Simulation summary

When the cubic PdAl(110) surface (P2$_1$3, no. 198) (terminated by Al over PdAl) is calculated with DFT-r2SCAN, the work function is 4.61 eV. When the α-MgPd$_3$(101) surface (I4/mmm, no. 139) (terminated by Pd over Mg, Pd and Pd) is calculated with DFT-r2SCAN, the work function is 4.29 eV. When the monoclinic Ni$_2$FeSe$_4$(100) surface (C2/m, no. 12) (terminated by Ni over Se) is calculated with DFT-r2SCAN, the work function is 5.58 eV. We ran DFT-r2SCAN on the tetragonal BaPdIn$_2$Sn(001) surface (I4mm, no. 107) (terminated by a half-occupied layer of Ba over Sn) and found that its work function is 2.47 eV. We ran r2SCAN+rVV10 on the tetragonal Y$_5$Bi$_4$Se(001) surface (I4/m, no. 87) (terminated by Y$_5$Bi$_4$Se over Y$_5$Bi$_4$Se) and found that its work function is 3.57 eV. When the monoclinic BaIr$_2$Si$_2$(001) surface (P2$_1$/c, no. 14) (terminated by a half-occupied layer of Ba over Ir, Si, Ir, Si, Si, Ir, Si, Ir, 2 Ba and Ir) is calculated with DFT-r2SCAN, the work function is 2.73 eV. When the orthorhombic ordered Zr$_{0.5}$Ti$_{0.5}$(100) surface (Amm2, no. 38) (terminated by Zr$_2$Ti$_3$ over Zr$_3$Ti$_2$) is calculated with DFT-r2SCAN, the work function is 4.25 eV. We ran DFT-r2SCAN on the orthorhombic NbRh(100) surface (Pmma, no. 51) (terminated by NbRh over NbRh) and found that its work function is 4.31 eV. We ran DFT-r2SCAN on the monoclinic Nd$_2$AlGe$_6$(11-1) surface (C2/m, no. 12) (terminated by a half-occupied layer of Ge over Al) and found that its work function is 4.06 eV. We ran DFT-r2SCAN on the tetragonal ordered CoGa$_{0.5}$Al$_{0.5}$(001) surface (P4/mmm, no. 123) (terminated by 2 Co over GaAl) and found that its work function is 4.22 eV. We ran r2SCAN+rVV10 on the (010) surface of FeOTe (Pmma) (ending in Te over FeO) and found that its work function is 4.95 eV. We ran DFT-r2SCAN on the tetragonal TiGeSb(100) surface (P4/nmm, no. 129) (terminated by a half-occupied layer of TiGeSb over TiGeSb) and found that its work function is 4.48 eV. We ran DFT-r2SCAN on the tetragonal Y$_5$Ga$_3$(001) surface (P4/ncc, no. 130) (terminated by Ga over 4 Y) and found that its work function is 3.84 eV. We ran DFT-r2SCAN on the hexagonal ZrCoSn(10-10) surface (P-62m, no. 189) (terminated by Sn over Co) and found that its work function is 4.44 eV. We ran DFT-r2SCAN on the tetragonal Ba$_3$Bi$_2$O$_7$(103) surface (I4/mmm, no. 139) (terminated by a half-occupied layer of O over BiO, O and Ba) and found that its work function is 4.50 eV. We ran DFT-r2SCAN on the monoclinic GdCu$_2$O$_4$(11-1) surface (C2/c, no. 15) (terminated by O over GdO) and found that its work function is 4.49 eV.